Mn3Fe3SnGe (space group P-6m2), at p = 5 GPa; LDA; average DOS within approximately ±0.2 eV of the Fermi level: 0.904 states/eV per atom; spin polarization ratio near the Fermi energy: 13.61 %; maximum local spin moment: 1.693 μ_B
Co3Fe (space group Pm-3m); LDA; average DOS within approximately ±0.2 eV of the Fermi level: 1.303 states/eV per atom; avg. Fermi velocity v_F: 2.822 10⁵ m/s; spin polarization ratio near the Fermi energy: -45.43 %; maximum local spin moment: 2.501 μ_B
Ba2FeNbO6 (space group P4/mmm); PBE; average DOS within approximately ±0.2 eV of the Fermi level: 0.242 states/eV per atom; spin polarization ratio near the Fermi energy: -52.02 %; maximum local spin moment: 3.566 μ_B
Hf2TiCN2 (space group Imm2), on the lattice of Hf2ZrCN2; LAK; average DOS within approximately ±0.2 eV of the Fermi level: 0.330 states/eV per atom
Fe6CoPt (space group P4/mmm); PBEsol; average DOS within approximately ±0.2 eV of the Fermi level: 0.636 states/eV per atom; spin polarization ratio near the Fermi energy: -38.59 %; maximum local spin moment: 2.692 μ_B
TaMoCo3Ni3 (space group Pm), biaxially strained by -1.5% in the (001) plane; PBEsol; average DOS within approximately ±0.2 eV of the Fermi level: 0.627 states/eV per atom; elastic strain energy: 8.688 meV per atom; mean biaxial stress (tension positive): -8.380 GPa
InFeO3 (space group R3c), ferromagnetic; r²SCAN; average DOS within approximately ±0.2 eV of the Fermi level: 0.366 states/eV per atom; spin polarization ratio near the Fermi energy: -35.13 %; maximum local spin moment: 3.897 μ_B
PtNi2 (space group I4/mmm), on the lattice of PtCu2; LDA (VWN); average DOS within approximately ±0.2 eV of the Fermi level: 1.819 states/eV per atom; avg. Fermi velocity v_F: 2.452 10⁵ m/s; spin polarization ratio near the Fermi energy: -62.21 %; maximum local spin moment: 0.698 μ_B
FeNiB2 (space group Amm2), biaxially strained by -0.5% in the (001) plane; PBEsol; average DOS within approximately ±0.2 eV of the Fermi level: 0.454 states/eV per atom; avg. Fermi velocity v_F: 3.028 10⁵ m/s; spin polarization ratio near the Fermi energy: 5.77 %; maximum local spin moment: 0.934 μ_B; elastic strain energy: 0.634 meV per atom; mean biaxial stress (tension positive): -2.592 GPa
CoNiSi2 (space group P21); PBE; average DOS within approximately ±0.2 eV of the Fermi level: 0.405 states/eV per atom
Fe2Co3Pt3 (space group P-4m2), biaxially strained by +0.8% in the (001) plane; PBE; average DOS within approximately ±0.2 eV of the Fermi level: 0.794 states/eV per atom; spin polarization ratio near the Fermi energy: -57.67 %; maximum local spin moment: 3.064 μ_B; elastic strain energy: 1.032 meV per atom; mean biaxial stress (tension positive): 1.985 GPa
ordered Ta0.5Nb0.5P (space group Pmm2), under +1.8% shear between [001] and [010]; PBEsol; average DOS within approximately ±0.2 eV of the Fermi level: 0.181 states/eV per atom; elastic strain energy: 3.271 meV per atom; tangential stress: 3.742 GPa